compound & space group & system & functional & remark & result \\
\hline
Ti$_{5}$Ru$_{6}$Zn & Immm & neutral Zn on the Ti site (site 1 of 3), 24-atom cell, from the pure elements & r2SCAN+SOC & doubtful: it includes the strain energy of another functional's geometry & formation energy E$_{f}$ 1.74 eV \\
ZrCu$_{7}$Al$_{5}$ & Cm & Cd substitutional on Al (next to 5 Al, 8 Cu and 1 Zr), 1 in 10 & HSE03 & - & density of states within about 0.4 eV of the Fermi energy 0.262 states/eV per atom \\
Rb$_{2}$HfF$_{6}$ & P-3m1 & Ca substitutional on Rb, 1 in 6 & mTASK & - & theoretical largest gap near E$_{F}$ 8.167 eV; theoretical gap between the highest occupied and lowest unoccupied levels 0.000 eV \\
(100) Ba$_{2}$ZnAsSb surface & P2$_{1}$/m & 14.9 Å film & DFT (r2SCAN) & - & E$_{surf}$ 0.32 J/m^2 \\